Computed values

a-SiN:H with 20 at.% H (Si44N62H26 model), reaction Si-N + H2O → Si-OH + H-N of one molecule with one Si-N bond, mean of representative bonds, n = 3 | r²SCAN on r²SCAN+rVV10 geometries (remark: barely checked against measurements; the glass is a bond-switching model; probably about 0.2 eV too low, to judge by coupled cluster on molecules; many such bonds gave no path; at some sites the attacked bond doesn't fully break) | transition-state energy above the molecule's lowest state beside the bond 1.97 eV
methylated a-SiO2 slab modeling SiOCH, bearing 2.8 Si-CH3 groups and 1.4 OH groups per nm², reaction Mo(CO)6 → Mo(CO)5* + CO, lateral cell area: 1.45 nm² | rev-vdW-DF2//r²SCAN+rVV10 (remark: r2SCAN+rVV10 missed its lab check on barriers; one patch of a glass that a learned potential made; the slab may have a lower form) | activation energy from the adsorbed state 1.35 eV | ΔE‡ relative to the separated reactants 0.86 eV
otherwise uncovered germanium (001) surface with 2×1 periodicity, reaction SiH2* → SiH* + H* (decomposition of an adsorbed fragment; the group's H moves to a surface Ge atom that is two bonds from its site) bridging the two atoms of one dimer (Ge and Ge), 2.56 nm² slab cell | rev-vdW-DF2//r²SCAN+rVV10 (remark: r2SCAN+rVV10 missed its lab check on barriers) | activation energy 1.17 eV | backward reaction barrier 0.94 eV
unpassivated, adsorbate-free Si(001) surface, 2×1, reaction Si3H8(g) → Si3H7* + H* (dissociative adsorption) at the two atoms of one dimer (bare Si and bare Si), 2.36 nm² slab cell | rev-vdW-DF2//r²SCAN+rVV10 (remark: r2SCAN+rVV10 missed its lab check on barriers; a lower path may exist) | activation barrier relative to the adsorbed state 0.29 eV | ΔETS with reactants at infinite separation as reference -0.49 eV | backward reaction barrier 1.96 eV | overall energy barrier (largest rise from any state to a later one) 0.29 eV
a-TiO2 slab with 4.1 surface OH per nm², reaction O-H* + MoCl5 → O-MoCl4* + HCl, lateral cell area: 1.46 nm² | HSE06-D3(BJ)//r²SCAN+rVV10 (remark: r2SCAN+rVV10 missed its lab check on barriers; includes a surface proton's move; one patch of a glass that a learned potential made) | activation energy from the adsorbed state 0.51 eV
a-HfO2 surface, no adsorbates, etch step (*F)3(*O)2(*OH)HfF → the surface without it + HfF4(g) (HfF4 leaving; once the site has reacted with 4 HF), lateral cell area of 1.19 nm² | r²SCAN+rVV10 (remark: not checked against measurements; one patch of a glass that a learned potential made; the products lie above the transition state; the saddle covers only part of the step) | activation energy 2.00 eV | effective activation energy Ea,eff (largest uphill climb from any state to a later one, desorption included) 4.04 eV
bare Rh(111) facet, reaction SiH3* → SiH2* + H* (further dissociation; following SiH4 → SiH3* + H*; the grafted Si is bonded to three Rh of the surface), 0.99 nm² slab cell | rev-vdW-DF2//r²SCAN+rVV10 (remark: not checked against measurements; a higher saddle may lie on the way; a ligand had already left the adsorbed group, unlike in the equation; its electronic state is in doubt; r2SCAN+rVV10's magnetism here may be an artefact; the starting fragment isn't quite the equation's) | activation energy 0.37 eV | backward reaction barrier 0.24 eV
Si(001)-2×1 with H background coverage around the reaction site and one Sn atom just beneath that site, reaction SiH2Cl2(g) → SiH2Cl* + Cl* (dissociative adsorption) at the two atoms of one dimer (bare Si and bare Si), 2.36 nm² slab cell | rev-vdW-DF2//r²SCAN+rVV10 (remark: r2SCAN+rVV10 missed its lab check on barriers) | activation barrier relative to the adsorbed state 0.10 eV | ΔETS with reactants at infinite separation as reference -0.30 eV | backward reaction barrier 1.87 eV | overall energy barrier (largest rise from any state to a later one) 0.10 eV
F/NH-terminated β-Si3N4(0001) (6.0 F/nm², 6.0 NH/nm²), etch step (*N)2(*NH)SiF + HF(g) + H2O(g) → (*N)2SiF2···*NH2 + H2O(g) (HF adding across the Si-N back bond (to *NH), with H2O as the proton's relay), periodic slab with a lateral area of 1.50 nm² | rev-vdW-DF2//r²SCAN+rVV10 (remark: r2SCAN+rVV10 missed its lab check on barriers) | activation barrier relative to the adsorbed reactants 1.32 eV | saddle-point energy relative to the separated-reactant asymptote 0.39 eV | backward barrier from the surface-bound products 0.42 eV
non-crystalline SiC hydrogenated to 42 at.% H (cell formula Si40C44H60), reaction Si-H + NH3 → Si-NH2 + H2 of one molecule with one Si-H bond, for the bond with the lowest-energy transition state found | r²SCAN on r²SCAN+rVV10 geometries (remark: barely checked against measurements; the glass is a bond-switching model; probably about 0.2 eV too low, to judge by coupled cluster on molecules) | transition-state energy above the molecule's lowest state beside the bond 1.42 eV
clean (100) surface of TiN, reaction [C5H7O2]* + Hf(NMe2)4 → NMe2* + [C5H7O2]Hf(NMe2)3* (Hf(NMe2)4 = tetrakis(dimethylamido)hafnium) at a full inhibitor layer of acetylacetone (enol) (bound by Hacac → C5H7O2* + ½ H2; 3.4 per nm²), lateral cell area: 1.78 nm² | optB88-vdW//r²SCAN+rVV10 (remark: not checked against measurements; from a constrained structure, not a true saddle; its electronic state is in doubt) | activation energy from the adsorbed state 3.78 eV
bare NiSi(010) slab cut from the Pnma cell with b as its shortest edge, reaction MoOCl4 → MoOCl3* + Cl*, lateral cell area: 1.13 nm² | optB88-vdW//r²SCAN+rVV10 (remark: r2SCAN+rVV10 missed its lab check on barriers; a structure isn't fully relaxed; the path was followed in a higher electronic state; the slab has a lower form) | activation energy from the adsorbed state 0.08 eV | ΔE‡ relative to the separated reactants -3.64 eV
model native oxide of Mo: a-MoO3, 4.1 OH nm⁻², reaction O-H* + MoO2Br2 → O-MoO2Br* + HBr, lateral cell area: 1.46 nm² | optB88-vdW//r²SCAN+rVV10 (remark: r2SCAN+rVV10 missed its lab check on barriers; from a constrained structure, not a true saddle; one patch of a glass that a learned potential made) | activation energy from the adsorbed state 0.96 eV | ΔE‡ relative to the separated reactants -0.03 eV
hexagonal wurtzite ZnO(0001) surface hydroxylated with 5.6 bridge-bonded OH per nm², reaction O-ZnEt* + O3 → O-Zn(CH2CH2-OOOH)* (oxidant's insertion; following O-H* + ZnEt2 → O-ZnEt* + C2H6; the grafted Zn is bonded to one O and one OH of the surface), 1.08 nm² slab cell | r²SCAN+rVV10 (remark: not checked against measurements; a higher saddle may lie on the way; a spin crossing wasn't calculated; an electron probably moves on adsorption; its electronic state is in doubt; one determinant describes ozone poorly; the polar slab has an unscreened field; the surface has already gained unpaired spins) | activation barrier relative to the adsorbed state 1.14 eV
Mo (110), bare, reaction Mo(PhEt)2 → C16H19Mo* + H* (by C-H scission; Mo(PhEt)2 = bis(ethylbenzene)molybdenum) at a full inhibitor layer of butanethiol (bound by BuSH → C4H9S* + ½ H2; 5.9 per nm²), less one molecule per cell,, lateral cell area: 1.54 nm² | rev-vdW-DF2//r²SCAN+rVV10 (remark: not checked against measurements; an unconfirmed saddle) | activation energy from the adsorbed state 1.99 eV
bare C54-TiSi2(001) slab, reaction Ru(acac)2(CO)2 → Ru(acac)2(CO)* + CO* (with further changes of bonds; Ru(acac)2(CO)2 = bis(acetylacetonato)dicarbonylruthenium), lateral cell area: 1.57 nm² | r²SCAN+rVV10 (remark: this method missed its lab check on barriers; a lower path may exist; a lower, reacted state exists; includes a rearrangement of the surface; the adsorbed molecule has a nearly broken bond; the slab has a lower form) | activation energy from the adsorbed state 2.42 eV
clean Ge0.875Sn0.125(001)-(2×1) surface of a layer commensurate with the germanium lattice (−1.9% in-plane strain), reaction SiH2Cl2(g) → SiHCl2* + H* (dissociative adsorption) at the two atoms of one dimer (bare Ge and bare Ge), 2.56 nm² slab cell | RPBE//r²SCAN+rVV10 (remark: r2SCAN+rVV10 missed its lab check on barriers; one random arrangement of the alloy) | activation barrier relative to the adsorbed state 0.52 eV | ΔETS with reactants at infinite separation as reference 0.77 eV | backward reaction barrier 1.55 eV | overall energy barrier (largest rise from any state to a later one) 0.77 eV
clean (110) surface of InP, reaction H2O(g) → OH* + H* (dissociative adsorption; OH goes to the In atom and H to the P atom) at two top atoms that surface each other across a trough (bare In and bare P), periodic cell with a 1.47 nm² cross section | RPBE//r²SCAN+rVV10 (remark: r2SCAN+rVV10 missed its lab check on barriers) | energy barrier relative to the adsorbed reactants 0.84 eV | saddle-point energy relative to the reactant asymptote 0.36 eV | ΔE‡_rev 0.19 eV
Nb(110) with 0.8×10¹⁴ Cl/cm² on its terrace, etch step *NbCl + *Cl → NbCl2(g) (the Nb is an adatom, and takes Cl from the terrace), lateral cell area of 1.23 nm² | r²SCAN+rVV10 (remark: not checked against measurements) | activation energy 0.50 eV | backward barrier from the adsorbed product state 0.40 eV
CuCl(110) facet, ligand transfer Cl* + CF3COOH → CF3COO* + HCl, which hands CF3COO to a top Cu atom (originally bonded to 3 Cl), lateral cell area of 1.60 nm² | r²SCAN+rVV10 (remark: this method missed its lab check on barriers; no saddle was found; the ligand ends on another atom; the whole slab distorted, so it may not be the real surface) | activation barrier relative to the adsorbed state 1.29 eV
bare Si0.5Ge0.5(100), with buckled dimers (p(2×2)), etch step (*Ge)2(*SiBr)GeBr → (*Ge)2GeBr2 + *Si (Br moving from its neighbour; once the site has reacted with 1 Br2), lateral cell area of 1.22 nm² | HSE06-D3(BJ)//r²SCAN+rVV10 (remark: r2SCAN+rVV10 missed its lab check on barriers; a higher saddle may lie on the way; one random arrangement of the alloy; other bonds change too; the saddle covers only a later part of the step) | activation energy 0.58 eV
4H-SiC(000-1) that is otherwise covered with H, reaction C2H4(g) → C2H4* (addition to dangling bonds; one C atom bonds to the bare site) at a bare C atom, neighbouring C atom carrying H, lateral cell area 0.98 nm² | ωB97M-V//r²SCAN+rVV10 (remark: r2SCAN+rVV10 missed its lab check on barriers) | activation barrier relative to the adsorbed state 0.21 eV | ΔETS with reactants at infinite separation as reference -0.03 eV | backward reaction barrier 0.92 eV | overall energy barrier (largest rise from any state to a later one) 0.21 eV
adsorbate-free GaP(001) in the 2×4 mixed-dimer structure, reaction AsH3(g) → AsH2* + H* (dissociative adsorption; AsH2 goes to the Ga atom and H to the P atom) at the two atoms of one dimer (bare Ga and bare P), 2.36 nm² slab cell | r²SCAN+rVV10 (remark: this method missed its lab check on barriers) | activation barrier relative to the adsorbed state 0.81 eV | ΔETS with reactants at infinite separation as reference 0.25 eV | backward reaction barrier 1.40 eV
hydrogenated silicon-rich silicon nitride (SRN, a-SiN:H, H atomic fraction 13%) represented by Si52N56H16, reaction Si-N + H2 → Si-H + H-N of one molecule with one Si-N bond, for the bond with the lowest-energy transition state found | PBE0-D3(BJ) on r²SCAN+rVV10 geometries (remark: barely checked against measurements; the glass is a bond-switching model; probably about 0.2 eV too low, to judge by coupled cluster on molecules) | transition-state energy above the molecule's lowest state beside the bond 1.23 eV